Simulation summary

trigonal Al₃Pd₂ (P3̄m1, no. 164) (D5_13, shear on the (0001) plane in the [1̄21̄0] direction, remaining stresses relaxed to zero) was studied in r2SCAN (remark: the indices depend on the axes' setting, which may be turned 180° about c from the usual one), where its Al–Al distance for the most elongated Al–Al neighbor pair under 17.5% shear strain equals 3.350 angstrom, its Al–Al distance for the most elongated Al–Al neighbor pair under 18.4% shear strain equals 3.416 angstrom, its Al–Al distance for the most elongated Al–Al neighbor pair under 18.8% shear strain equals 3.453 angstrom, its Al–Al distance for the most elongated Al–Al neighbor pair under 19.2% shear strain equals 3.511 angstrom and its Al–Al distance for the most elongated Al–Al neighbor pair under 21% shear strain equals 4.044 angstrom.